Task: estimate the LDA result for tetragonal zirconium gallium silicide Zr4GaSi (I422) (at p = 3 GPa).
Answer: D(E) averaged from about 0.2 eV below to about 0.2 eV above E_F 0.764 states/eV per atom

Task: estimate the HSE result for tetragonal thallium bismuth telluride Tl3BiTe4 (I4/mmm) (remark: doubtful: the average over energy may be far from the value at the Fermi level itself, and can even change the other way).
Answer: D(E) averaged from about 0.2 eV below to about 0.2 eV above E_F 0.330 states/eV per atom